Calculated properties

We ran GGA-PBEsol on substitutional Pb on the Ga site (Pb_Ga) in rhombohedral InGaZnO₄ (indium gallium zinc oxide) (space group R3m) (on 1 of 4 sublattice sites) (remark: doubtful) and found that its total spin moment per cell is 0.113 μ_B and its maximum site-projected spin moment is 0.025 μ_B.
We ran PET-OMat-S+D3(BJ) (machine-learned potential) on a neutral Si vacancy in V6PtSi (space group Pm-3) (32-atom cell, from the pure elements) and found that its E_form is 5.21 eV.